Simulation summary

Zr4N2O5 (I4cm, no. 108) by WC -> computed band gap 2.31 eV
Si2Te3 (P-31m, no. 162), +1.5% shear deformation between [1-100] and [11-20] by rev-vdW-DF2 -> computed band gap 0.00 eV [expt.: unstrained Si2Te3 (hexagonal, P-31c): band gap 1.89 eV]